## Mg3GeSe4 (R3m)
r²SCAN+rVV10 results
m$_e$*: 0.22 m₀

## Sr3SnSe4 (R3m)
r²SCAN+rVV10 results
m$_e$*: 0.28 m₀

## CdCl2-type CdBr2 (R-3m)
r²SCAN+rVV10 results
m$_e$*: 0.29 m₀

## double perovskite Cs$_2$AgInBr$_6$
r²SCAN+rVV10 results
m$_e$*: 0.21 m₀

## Ca2InTa3O10 (P4/mmm)
DFT (r2SCAN) results
m$_e$*: 0.44 m₀

## SnS$_2$ (I$\bar{4}$2d)
r²SCAN+rVV10 results
m$_e$*: 0.34 m₀

## GaGeSe (P63mc)
r²SCAN+rVV10 results
m$_e$*: 0.11 m₀

## YCuTe$_2$ (P6$_3$mc)
DFT (r2SCAN) results
m$_e$*: 0.55 m₀

## SrCdZnP2 (P21/m)
DFT (r2SCAN) results
m$_e$*: 0.28 m₀

## Hg$_3$Br$_2$ (C2/m)
r²SCAN+rVV10 results
m$_e$*: 0.47 m₀

## CaPbSb$_2$I$_4$ (P3m1)
r²SCAN+rVV10 results
m$_e$*: 0.17 m₀

## BiCdAsBr$_2$ (P3m1)
r²SCAN+D4 results
m$_e$*: 0.12 m₀

## LiYZnPo$_3$ (Cmc2$_1$)
r²SCAN+rVV10 results
m$_e$*: 0.53 m₀

## RbHg₂AsBr₂ (P-4m2, No. 115), carriers: electrons
HSE06 with spin-orbit coupling where it matters results
m$_e$*: 0.17 m₀

## LiMnP (R$\bar{3}$m)
DFT (r2SCAN) results
m$_e$*: 1.29 m₀

## TlBa2Nb3O10 (P4/mmm)
DFT (r2SCAN) results
m$_e$*: 0.45 m₀

## Y3GaO6 (Cmc21)
DFT (r2SCAN) results
m$_e$*: 0.50 m₀

## Zr$_3$I$_2$Br$_4$ (Cm)
DFT (r2SCAN) results
m$_e$*: 0.67 m₀

## MgIn$_2$S$_4$ (Imma)
DFT (r2SCAN) results
m$_e$*: 0.17 m₀

## LiCa$_3$Ag$_2$P$_3$ (Amm2)
DFT (r2SCAN) results
m$_e$*: 0.25 m₀

## InSe (Pnnm)
r²SCAN+rVV10 results
m$_e$*: 0.21 m₀
measured: InSe (phase not stated): electron mass 0.143 m_e

## chalcopyrite CuBS$_2$
r²SCAN+rVV10 results
m$_e$*: 0.45 m₀

## stannite Cu$_2$MnSnS$_4$
r²SCAN+rVV10 results
m$_e$*: 0.25 m₀

## Ba$_2$FeIO$_6$ (Fm$\bar{3}$m)
DFT (r2SCAN) results
m$_e$*: 3.41 m₀

## defect chalcopyrite HgGa$_2$S$_4$ (I$\bar{4}$)
DFT (r2SCAN) results
m$_e$*: 0.22 m₀

## SbSI (Pnma)
DFT (r2SCAN) results
m$_e$*: 0.38 m₀

## AcMgSnH (P3m1)
r²SCAN+rVV10 results
m$_e$*: 0.24 m₀

## K$_2$ZnGeO$_4$ (I$\bar{4}$)
DFT (r2SCAN) results
m$_e$*: 0.41 m₀

## TeSe$_2$ (C2)
DFT (r2SCAN) results
m$_e$*: 0.23 m₀

## AlGe2Se (P-3m1)
DFT (r2SCAN) results
m$_e$*: 0.38 m₀

## 2H-MoSe$_2$
r²SCAN+D4 results
m$_e$*: 0.84 m₀
measured: MoSe2 (P63/mmc): electron mass 0.8 m_e (monolayer)

## ReAlSi (Fmm2)
DFT (r2SCAN) results
m$_e$*: 0.50 m₀